scalar-relativistic LDA predicts that an isolated neutral Br–Hg atom pair (CM-frame energies, classical scattering off the repulsive wall of the lowest electronic state found) (remark: not checked against measurements) has a transport cross section at 100 eV of 5.05 Å², a transport cross section at 300 eV of 3.29 Å², a transport cross section at 1000 eV of 1.89 Å² and a transport cross section at 3000 eV of 1.04 Å².
scalar-relativistic PBE0 predicts that an isolated neutral Cl–La atom pair (CM-frame energies, classical scattering off the repulsive wall of the lowest electronic state found) (remark: not checked against measurements) has a transport cross section at 100 eV of 4.74 Å², a transport cross section at 300 eV of 2.83 Å², a transport cross section at 1000 eV of 1.39 Å² and a transport cross section at 3000 eV of 0.679 Å².